{"compound": "4H-SiC", "space_group": "P63mc", "system": "yttrium-for-carbon substitution (Y_{C}), substitutional 2a site bonded to 4 Si, mean bond length at the site 1.89 Å, atoms exchanged with the pure elemental phases", "method": "HSE", "remark": "a hybrid suits this metal reservoir poorly; not checked against measurements", "formation energy for E_F in the middle of the band gap [eV]": 9.32, "defect charge state q (E_F at midgap) [e]": 2, "charge-state +4 formation energy (E_F at the VB maximum) [eV]": 4.46, "charge-state +3 formation energy (E_F at the VB maximum) [eV]": 4.96, "charge-state +2 formation energy (E_F at the VB maximum) [eV]": 6.18, "charge-state +1 formation energy (E_F at the VB maximum) [eV]": 8.14}